DFT results

InSbSe2Te (R3m)
functional: HSE06@PBE
calculated minimum direct energy gap: 1.181 eV